First-principles data

With r2SCAN, we obtain for an O atom (bonded to 2 In, 1 Ga and 1 Zn; 2.32 Å from the defect) at an O vacancy (charge +2; the missing O was bonded to 1 In, 1 Ga and 2 Zn; nearest metals Ga at 1.9 Å, In at 2.1 Å, Zn at 2.5 Å, Zn at 2.5 Å and In at 3.7 Å) in InGaZnO4 (amorphous, quench rate = 3 K/ps) (remark: not checked against measurements; a learned potential made the glass; without the cell's charged background, about 0.2 eV higher per unit of positive charge; with the core hole its sign may differ) an initial-state O 1s binding-energy shift (relative to its element's mean in the defect-free film) of 0.33 eV and an initial-state O 1s binding-energy shift (relative to the same atom without the defect) of 0.28 eV.